Computed values

crystal  space group  method  result
Sr4MgRh3O12  Im-3m  DFT-r2SCAN  DOS at E_F 0.31 per eV per atom
V4GeSiC2  P-6m2  DFT-r2SCAN  main component V_zz of the EFG tensor at C 0.01 ×10²¹ V/m²